First-principles data

| Formula | Space group | Method | Width of the fully spin-polarized energy window below the VBM [eV] | Opposite-spin conduction band edge above the CBM [eV] |
|---|---|---|---|---|
| RbReH2Cl8 | P-1 | r²SCAN+rVV10 | 1.03 | 0.81 |
| GaMo4Se8 | Imm2 | r2SCAN meta-GGA | 0.14 | 0.79 |
| RbLiUCl6 | P-31c | r²SCAN+U | 1.53 | 0.92 |
| Li4Mn3V(PO4)4 | Pm | r²SCAN+U | 1.65 | 0.04 |
| MgCr2F12 | P-1 | r²SCAN+U+rVV10 | 1.43 | 0.89 |
| MgCrO3 | P-1 | r²SCAN+U | 1.24 | 1.56 |
| TiF3 | C2/c | r²SCAN+U | 4.54 | 0.69 |
| CsMgVCl6 | C2 | r²SCAN+U+rVV10 | 1.01 | 1.21 |
| V6O11F | Pm | r²SCAN+U | 1.33 | 1.02 |
| KAmSiS4 | P2_1 | r²SCAN+rVV10 | 0.70 | 2.63 |
| KMnCl3·2H2O | P-1 | r²SCAN+U | 1.11 | 0.36 |
| Eu3O4Br | Cmcm | r2SCAN meta-GGA | 0.99 | 3.76 |
| Co2V3W(PO4)6 | P1 | r²SCAN+U | 0.06 | 0.21 |
| CrRhCl6 | C2 | r²SCAN+U+rVV10 | 0.05 | 0.04 |
| Na2CeBiSe4 | P2/m | r²SCAN+rVV10 | 1.30 | 0.01 |
| NaTlNpCl6 | P-31c | r²SCAN+U | 0.04 | 0.68 |
| EuZnH4 | Pnma | r2SCAN meta-GGA | 2.50 | 0.21 |
| C14H32B2CoO18 | P-1 | r²SCAN+rVV10 | 0.93 | 0.03 |
| K6PaO6 | R-3 | r2SCAN meta-GGA | 0.25 | 2.85 |
| RbEu3F10 | Fm-3m | r2SCAN meta-GGA | 1.27 | 3.76 |
| Li3Co9O16 | P1 | r²SCAN+U | 0.07 | 0.01 |
| MgV5O12 | P1 | r²SCAN+U | 2.53 | 0.19 |
| Ag3WCl8 | C222 | r²SCAN+U+rVV10 | 0.12 | 0.66 |
| K3PuCl6 | R-3 | r²SCAN+U | 2.03 | 1.69 |